Calculated properties

Crystal  Symmetry  Case  Theory  Remark  Result
amorphous In-Zn oxide (In:Zn = 1:2)  -  H atom (of a hydroxyl; nearest O at 1.031 and 1.48 Å; its O has Zn at 1.92 Å (which has 4 O), Zn at 2.02 Å (4 O), In at 2.34 Å (6 O)) at interstitial H (charge +1; as a hydroxyl; nearest metals Zn at 2.3 Å, Zn at 2.4 Å, Zn at 2.5 Å, In at 2.6 Å and Zn at 2.7 Å)  r2SCAN  such values missed their lab check, which had only other elements; a learned potential made the glass; includes a lasting rearrangement of the glass  quadrupolar coupling C_Q(²H) 0.129 MHz; electric-field-gradient (EFG) asymmetry η 0.03
aminated monoclinic HfO2(001), with 3.8 bridging NH2 and 3.8 bridging OH per nm²  -  reaction N-H* + SiH3(NiPr2) → N-SiH3* + HNiPr2 (first ligand exchange), 1.06 nm² cell  HSE06-D3(BJ)//r²SCAN+rVV10  -  slab LUMO energy relative to vacuum after the reaction step (any gaseous product removed) -1.94 eV
TiN  Fm-3m  ordered substitutional alloy with Mn occupying 1/8 of the Ti sites, neutral Ti7MnN8 cell of symmetry Fm-3m, in tension along [100], other stresses relaxed  r2SCAN  -  bond distance r_Mn–N (bond with the largest elongation, ε_tensile = 12.5%) 2.514 angstrom; bond distance r_Mn–N (bond with the largest elongation, ε_tensile = 15%) 2.587 angstrom; bond distance r_Mn–N (bond with the largest elongation, ε_tensile = 17.5%) 2.662 angstrom; bond distance r_Mn–N (bond with the largest elongation, ε_tensile = 20%) 2.739 angstrom
reaction Ir(C2H4)2(Cp)* → Ir(C2H4)(Cp)* + C2H4* on Ir(211) precovered with 7.7 CO per nm²  -  surface cell area 1.82 nm²  harmonic transition-state theory on r²SCAN+rVV10//rev-vdW-DF2  the same calculation in rev-vdW-DF2 missed its lab check on clean surfaces' barriers; may be too fast, as any rise to the separated fragments isn't counted  200 °C forward rate constant, log10(k/s⁻¹) 11.8; 300 °C forward rate constant, log10(k/s⁻¹) 12.0; 400 °C forward rate constant, log10(k/s⁻¹) 12.2
monolayer of MoS2  -  one impact of a neutral 25 eV Ne atom, incident along the normal, on a line that passes 1.44 Å from S at the top and 1.89 Å from S at the top, slab at 0 K, depths below the host's highest atom, negative above it  r²SCAN molecular dynamics  one trajectory, not a mean  net potential-energy increase ΔEp after 24.5 fs 10.33 eV; net potential-energy increase ΔEp after 31.2 fs 13.13 eV; net potential-energy increase ΔEp after 49.7 fs 14.10 eV; net potential-energy increase ΔEp after 95 fs 18.05 eV; net potential-energy increase ΔEp after 144.7 fs 10.27 eV; net potential-energy increase ΔEp after 169.7 fs 11.65 eV
MgO(100) surface without adsorbates  -  reaction AlMe3 → AlMe2* + Me* (dissociative adsorption), 1.41 nm² surface cell  RPBE//r²SCAN+rVV10  r2SCAN+rVV10 missed its lab check on barriers  ΔE‡ (from the adsorbed state) 1.98 eV; apparent activation energy (TS relative to the separated reactants) 1.33 eV; activation energy for the back reaction 0.13 eV
V_O near the interfaces of SiO2 on the two polar faces of 4H-SiC  -  1.2 Å into the amorphous SiO2 from interface 2, the C face, (000-1), of 4H-SiC against SiO2, total charge 0, reaction: among the atoms of Si-Si + H2, a step that breaks H-H and forms Si-H and Si-H  r2SCAN  one path at one site in one model; not checked against measurements  energy change of the reaction (products minus reactants) -2.01 eV
amorphous InGaZnO4 of low density (4.75 g/cm³)  -  H atom (neighbours In at 1.79 Å (which has 4 O), In at 2.16 Å (5 O); nearest O at 2.80 and 2.82 Å) at an O vacancy holding one H (charge 0; as H on metal; the missing O was bonded to 2 In, 1 Ga and 1 Zn; nearest metals In at 1.9 Å, In at 2.5 Å, Zn at 2.6 Å, Ga at 2.9 Å and Zn at 3.4 Å)  HSE06 on r²SCAN geometries  not checked against measurements; a learned potential made the glass; it may ionize in a larger cell; this form is never the stable one in HSE06  isotropic hyperfine constant A_iso of ¹H 10.5 MHz; A_min(¹H) (hyperfine principal value of smallest magnitude) 9.7 MHz; ¹H HFCC (intermediate-magnitude principal component) 9.9 MHz; ¹H hyperfine coupling tensor principal component (largest in magnitude) 11.9 MHz
[Ga(C6H19N4)(OH)(H2O)2]³⁺(aq)  -  octahedral, singlet, ligand bound by 3 amine N, protonated at amine N; ligand, in any protonation state: triethylenetetramine  B3LYP-D4/C-PCM with no outer waters  -  minimum Ga–N_amine distance 2.090 angstrom; d_max(Ga–N_amine) 2.121 angstrom; d(Ga–OH) 1.884 angstrom; shortest Ga–Ow bond distance 2.121 angstrom; maximum Ga–O(water) bond length 2.133 angstrom
an α-In2Se3-type monolayer of AlGaS2Se (S-Al-Se-Ga-S from the bottom)  -  the polar form is the one with its fourfold metal below, in the reversed form with its fourfold metal above, on the polar form's lattice  HSE06 on r²SCAN+rVV10 geometries  not checked against measurements  E_VBM − E_vac(top) at 0.12 of the way from Γ to M -5.428 eV; vacuum-aligned CBM at the Gamma point (top-side vacuum reference) -3.274 eV
partially F-exchanged GaN(10-10) (2.0 NH2 per nm² replaced by F), originally with one NH2 on each top Ga and one H on each top N  -  0.99 nm² surface cell  r²SCAN+rVV10  -  change in the vacuum level from the unmodified surface, with potentials aligned deep in the slab 0.63 eV
VN  Fm-3m  tensile loading in the [110] direction, uniaxial stress state  RPBE  not checked against measurements; in r2SCAN the structure is unstable, or nearly so, even before it's strained; earlier instabilities weren't tested  critical engineering strain εc at peak tensile stress 37.5 %
CoAl  Pm-3m  in tension along [211], other stresses relaxed  r2SCAN  run without spin, though a magnetic state lies lower at the highest stress  lateral strain normal to both the tensile axis and [01-1] at 15% elongation -0.9 %; lateral strain normal to both the tensile axis and [01-1] at 17.5% elongation -0.9 %; lateral strain normal to both the tensile axis and [01-1] at 20% elongation -0.8 %; lateral strain normal to both the tensile axis and [01-1] at 22.5% elongation -0.6 %
amorphous indium gallium zinc oxide with an atomic ratio of In:Ga:Zn = 2:1:3  -  O atom (bonded to 2 In and 2 Zn; 2.93 Å from the defect) at two interstitial H from a split H2 (charge 0; as one H on metal and a hydroxyl; the metals nearest to either H are Zn at 1.7 Å, Zn at 1.8 Å, Zn at 2.2 Å, In at 2.6 Å and In at 2.8 Å)  HSE06 on r²SCAN geometries  such values missed their lab check; a learned potential made the glass  ¹⁷O C_Q 1.36 MHz
amorphous In-Ga-O with In:Ga = 2:1  -  In atom (bonded to 6 O; to 5 O without the defect; 3.30 Å from the defect) at an O vacancy holding one H (charge +1; as H on metal; the missing O was bonded to 4 In; nearest metals In at 2.0 Å, In at 2.3 Å, In at 2.4 Å, In at 2.5 Å and In at 3.3 Å)  r2SCAN  not checked against measurements; a learned potential made the glass; includes a lasting rearrangement of the glass; without the cell's charged background, about 0.2 eV higher per unit of positive charge; with the core hole its sign may differ  initial-state contribution to the In 1s binding energy shift from the average over In atoms in the defect-free film -0.07 eV; initial-state indium 1s core-electron binding energy minus that of the same atom without the defect -0.36 eV
Cl (one atom) on suspended graphene with a 21.8° tilt boundary of pentagons and heptagons  -  -  RPBE-D3(0) on r²SCAN+rVV10 geometries  r2SCAN+rVV10 missed the one such barrier measured; bonds of the sheet break open; partly strain, at r2SCAN+rVV10's lattice constant  transition-state energy for permeation relative to the free atom 7.21 eV; permeation transition-state energy relative to ½ Cl2 8.51 eV; energy relative to an adatom on the pristine sheet, at the transition state for passing through 8.21 eV
Pt  Fm-3m  A-step kink (close-packed edge, square microfacet) on (111) terraces, 8-fold coordinated Pt site (neighbors within 3.32 Å) on vicinal (659) with 9.1 Å wide terraces and a kink–kink distance of 9.7 Å, no reconstruction  PBEsol  -  displacement Δz from the ideal bulk site along the outward normal of the vicinal surface -0.13 angstrom; mean bond-length relaxation (d − d_bulk)/d_bulk -1.1 %; εd − EF (occupied states only) -2.69 eV
rutile SnO2  -  technetium at the tin position (TcSn), charge 0, spin 3/2, about D2h symmetry, nucleus: O with 3 Sn at 2.06 to 2.07 Å, 3.81 Å from the atom with the most spin, mean of 4 alike  HSE06  -  smallest-magnitude principal value of the ¹⁷O hyperfine tensor -1.49 MHz; ¹⁷O principal hyperfine coupling constant (middle by magnitude) -1.74 MHz; principal component of A(¹⁷O) with the largest absolute value -2.48 MHz; core-polarization contribution to the ¹⁷O isotropic hyperfine coupling constant 0.21 MHz
a shorted capacitor of tetragonal (P42/nmc) ZrO2 (100) between N-ended TiN(111) electrodes  -  8 cation planes thick, clamped to the polar phase's lattice, pseudocubic indices, fourfold axis in the plane along the polar phase's long axis, rock-salt TiN strained to fit the film, abrupt single-domain model, planes counted from an interface, mean of both sides  r²SCAN+rVV10  not checked against measurements; an electrode reconstructed  layer-projected DOS at the Fermi energy, cation layer 1 0.0089 per eV per cation; layer-projected DOS at the Fermi energy, cation layer 2 7.95e-05 per eV per cation; layer-projected DOS at the Fermi energy, cation layer 3 5.3e-06 per eV per cation; layer-projected DOS at the Fermi energy, cation layer 4 5e-07 per eV per cation
reaction Pt(CH3)3(Cp)* → Pt(cyclo[CCHCHCHCH])(CH3)3* + H* on Si-terminated PtSi(011) (axes b < a < c) precovered with 5.7 I per nm²  -  surface cell area 1.58 nm²  rev-vdW-DF2  this method missed its lab check on clean surfaces' barriers; the layer rearranges into a higher form than its reference, and a lower one may exist  ETS − E(gas-phase reactant) 1.44 eV
bare InAs(110)  -  band of the antisymmetric Mo-O stretch of O bonded to In and Mo (one mode per cell) at the reacting site after the step MoO2Cl2 → MoO2Cl* + Cl*, 1.6 nm² cell  rev-vdW-DF2  the product may have lower forms  mean bond distance of the stretching bonds 1.733 angstrom
atomic N adsorbed on AlN(10-10), with one F on each top Al and one H on each top N  -  adsorbate loading of 1.08 per nm²  HSE06-D3//r²SCAN+rVV10  not checked against measurements; a bond of the surface opens  E_ads (negative for stable adsorption) -1.91 eV; adsorption energy relative to ½ N2 3.00 eV
pristine monoclinic ZrO2(001)  -  etch step CF3I(g) → CF3 (on 1 O and 1 Zr) + I (on 2 Zr), with the surface's O-Zr formed (CF3I breaking its C-I bond), 1.07 nm² surface cell  rev-vdW-DF2//r²SCAN+rVV10  not checked against measurements; the surface is metastable, as it has a lower form  barrier height measured from the adsorbed state 1.59 eV; energy of the transition state relative to the isolated reactants 1.03 eV; energy barrier for the back reaction 3.27 eV; max_(i<j) (Ej − Ei) along the reaction path 1.59 eV
gaseous InH2(OH)  -  name: dihydrido(hydroxo)indium  binary-encounter-Bethe (BEB) theory on G0W0 levels//ωB97X-D3(BJ)  this method missed its lab check  peak electron-impact total ionization cross section (TICS) 7.22 Å²